DFT results

sinoite (disilicon dinitride oxide), Ni-for-Si substitution (Ni_Si), μ_tot(q = 0) = 4 μB, μ_tot(q = -1) = 3 μB | HISS (remark: the spin is unsure; such values missed their lab check) | vertical emission energy for radiative capture of an electron by the defect in charge state 0 4.92 eV | Franck-Condon photoionization energy for electron release from charge -1 6.82 eV | vertical emission energy for radiative capture of a hole by the defect in charge state -1 0.61 eV | vertical optical ionization energy, hole to the valence band, initial charge state 0 2.51 eV
hexagonal lanthanum sesquioxide (P-3m1), Fe-for-La substitution (Fe_La), μ_tot(q = 0) = 5 μB, μ_tot(q = -1) = 4 μB | HSE06 hybrid DFT (remark: such energies were too low in their lab check) | vertical emission energy for radiative capture of an electron by the defect in charge state 0 0.82 eV | Franck-Condon photoionization energy for electron release from charge -1 3.94 eV
monoclinic zirconium(IV) oxide, Au-for-Zr substitution (Au_Zr), μ_tot(q = -4) = 1 μB, μ_tot(q = -5) = 0 μB | HSE06 hybrid DFT (remark: it has rearranged away from the named sites; one charge is never the lowest (negative U); an unsure charge correction; the host also self-traps holes; such energies were too low in their lab check) | vertical emission energy for radiative capture of a hole by the defect in charge state -5 2.88 eV
alpha-aluminum(III) oxide (R-3c), Re-for-Al substitution (Re_Al), μ_tot(q = 0) = 2 μB, μ_tot(q = -1) = 1 μB | HISS (remark: such values missed their lab check) | vertical emission energy for radiative capture of an electron by the defect in charge state 0 1.56 eV | Franck-Condon photoionization energy for electron release from charge -1 3.88 eV | vertical emission energy for radiative capture of a hole by the defect in charge state -1 5.57 eV | vertical optical ionization energy, hole to the valence band, initial charge state 0 7.89 eV
β-gallium sesquioxide, O self-interstitial (O_i), μ_tot(q = +1) = 1 μB, μ_tot(q = 0) = 0 μB | HSE06 hybrid DFT (remark: such energies were too low in their lab check) | vertical emission energy for radiative capture of an electron by the defect in charge state +1 0.99 eV | Franck-Condon photoionization energy for electron release from charge 0 4.21 eV
4H-carborundum (P63mc), Si vacancy adjacent to a vanadium-for-Si substitution, hk configuration on Si sites, total magnetic moment 2 μ_B for q = -1 and 1 μ_B for q = -2 | r2SCAN meta-GGA (remark: the spin is unsure; such energies were too low in their lab check) | vertical emission energy for radiative capture of an electron by the defect in charge state -1 0.33 eV | Franck-Condon photoionization energy for electron release from charge -2 0.99 eV | vertical emission energy for radiative capture of a hole by the defect in charge state -2 1.62 eV | vertical optical ionization energy, hole to the valence band, initial charge state -1 2.28 eV
diamond cubic elemental silicon (Fd-3m), As–As defect pair (As_Si–As_Si), μ_tot(q = +1) = 1 μB, μ_tot(q = 0) = 0 μB | HISS (remark: it has rearranged away from the named sites; the pair isn't bound at some charges; such values missed their lab check) | vertical emission energy for radiative capture of an electron by the defect in charge state +1 0.18 eV | Franck-Condon photoionization energy for electron release from charge 0 1.12 eV | vertical emission energy for radiative capture of a hole by the defect in charge state 0 0.30 eV | vertical optical ionization energy, hole to the valence band, initial charge state +1 1.24 eV
ferroelectric orthorhombic hafnium(IV) oxide, La-for-Hf substitution (La_Hf), μ_tot(q = +2) = 3 μB, μ_tot(q = +1) = 2 μB | HISS (remark: the same atoms are lower as another defect; the spin is unsure; such values missed their lab check) | vertical emission energy for radiative capture of an electron by the defect in charge state +2 4.69 eV | vertical optical ionization energy, hole to the valence band, initial charge state +2 2.28 eV